Computed values

LDA gives NaCl-type strontium oxide an electron band mass of 0.50 m_0. When SrO (Fm-3m) is measured, the electron mass is 0.77 m_e (polaron, Hall mobility).
r2SCAN gives wolframite-type gallium tantalate (P2/c) (biaxial ε_∥ = +1%, (001) plane) an electron band mass of 0.92 m_0.
PBEsol predicts that B2PAs (R3m) (biaxial ε_∥ = +2.4%, (10-10) plane) has an electron band mass of 0.30 m_0.
r²SCAN+D3(BJ) gives C14H8Se2 (P21/c) (biaxial ε_∥ = +2%, (100) plane) (remark: doubtful) an electron band mass of 2.25 m_0.
r2SCAN gives Cd5OSe4 (I-4m2) an electron band mass of 0.08 m_0.
HSE12s+SOC predicts that SiCl2F3I (Cmce) (0.5 GPa) has an electron band mass of 1.52 m_0.
PBEsol gives CsK2AsO4 (I-42m) ([110] axis strained uniaxially by +1%) an electron band mass of 0.43 m_0.
r²SCAN+D3(BJ) gives C3F5AuClN (P21/m) an electron band mass of 1.53 m_0.
rVV10 predicts that C17H15NO4 (P1) (remark: doubtful: the cell isn't fully relaxed) has an electron band mass of 5.39 m_0.
r2SCAN gives Cd2HgZnS4 (Pm) an electron band mass of 0.13 m_0.
r2SCAN gives magnesium titanate (P4mm) (remark: doubtful) an electron band mass of 1.04 m_0.
LDA predicts that In3GaAl2Sb5P (Cm) (at the lattice parameters of In3GaAl2As5P) has an electron band mass of 0.29 m_0.
r2SCAN gives Lu2ScNbO7 (Cm) (remark: doubtful: two programs disagree under PBEsol) an electron band mass of 3.19 m_0.
PBEsol gives GaY2N3 (Amm2) (remark: doubtful: the gap is so narrow that the bands may be inverted) an electron band mass of 0.16 m_0.
PBEsol gives Ba2BiSbO2Te3 (Cm) (remark: doubtful) an electron band mass of 0.24 m_0.
PBEsol gives KAsF4 (Pmn21) an electron band mass of 1.51 m_0.
PBEsol predicts that MgCdZn4O6 (P3m1) (remark: doubtful: the gap is so narrow that the bands may be inverted) has an electron band mass of 0.13 m_0.
r2SCAN gives Na2ThAs2 (P-3m1) an electron band mass of 0.63 m_0.
r2SCAN predicts that GdOH (R-3m) (under biaxial strain of +3% in the (0001) plane, other dimensions fixed) has an electron band mass of 1.07 m_0.
r2SCAN gives arsenopyrite-type iridium pernitride an electron band mass of 1.48 m_0.
PBEsol predicts that Mg2MoO5 (Cmcm) (at 15 GPa) has an electron band mass of 1.19 m_0.
PBEsol predicts that Cs2ZrClBr5 (I4mm) (remark: doubtful) has an electron band mass of 1.46 m_0.
HSE06 predicts that Cd3Hg3SSe5 (P3m1) has an electron band mass of 0.06 m_0.
r2SCAN predicts that magnesium sesquicarbide (Pnnm) (3 GPa) has an electron band mass of 0.46 m_0.